Simulation summary

With optB88-vdW//r2SCAN+rVV10, we obtain for the reaction Ru(tmm)(CO)3 → Ru(tmm)(CO)2* + CO* (Ru(tmm)(CO)3 = tricarbonyl(trimethylenemethane)ruthenium) at a full inhibitor layer of pyridine (bound by pyridine → pyridine*; 2.5 per nm²) on bare Ru(0001) (1.57 nm² cell) (remark: not checked against measurements; the inhibitors move aside, over an unknown barrier; the top may be a constrained point on the way into the layer) a saddle-point energy relative to the isolated reactants of 0.55 eV and a ΔE_TS, inhibited minus uninhibited surface, each at its best site of 3.70 eV.